Formula, Symmetry, System, experiment, Functional, Result
TaWMo₃As₅, "P3m1, #156", -, -, PBEsol, formation energy -0.26 eV per atom
CuAl2-type Ta₂Ni, -, -, -, PBEsol, formation energy -0.24 eV per atom
ordered Hf₀.₂₅Zr₀.₇₅O₂, "Amm2, #38", -2% biaxial strain parallel to (001), -, r2SCAN, longest distance from Zr to its first shell of neighbours 2.057 Å; strain normal to the (001) plane 0.958 %
cadmium(II) telluride, -, -, band gap = 1.4 eV (zincblende), HSE06, calculated band gap 1.36 eV
cubic barium zirconium oxide, -, -0.8% uniaxial strain parallel to [110], -, r2SCAN, "energy relative to the unstrained cell 0.855 meV/atom; uniaxial stress, positive in tension -1.977 GPa"
VOSe, Cmmm, -, -, PBE, magnetic moment 0.34 μB per atom
CaSrTi₂O₆, "Pmm2, #25", -, -, PBE+U, volume 12.2 Å³ per atom
Ta₃WC₄, "R3̄m, #166", +1% uniaxial strain parallel to [0001], -, PBEsol, "density of states within about 0.2 eV of the Fermi level 0.341 states/eV per atom; energy relative to the unstrained cell 1.512 meV/atom; uniaxial stress, positive in tension 4.487 GPa"
ordered Sc₀.₆In₀.₄N, "R3̄m, #166", 8 GPa, -, PBEsol, lattice constant a 3.196 Å; lattice constant c 38.40 Å; density 6.375 g/cm³; mean distance to the nearest neighbour 2.228 Å; shortest distance from Sc to its first shell of neighbours 2.208 Å; longest distance from Sc to its first shell of neighbours 2.239 Å
ordered Ga₀.₅Al₀.₅P, "Pmc2₁, #26", -, -, PBEsol, lowest optical phonon at the zone centre (negative if imaginary) 72.83 cm⁻¹
BaPbZr₂O₆, "Pmm2, #25", -, -, GW (G0W0@PBE), calculated band gap 4.26 eV
germanium disulphide, "I4̄2d, #122", -, "a = 5.48, c = 9.14 Å (II); GeS2 (orthorhombic, Fdd2): density = 3.01 g/cm³ (298 K)", PBE, lattice constant a 5.786 Å; lattice constant c 9.095 Å; density 2.983 g/cm³; mean distance to the nearest neighbour 2.250 Å; shortest distance from Ge to its first shell of neighbours 2.250 Å; longest distance from Ge to its first shell of neighbours 2.250 Å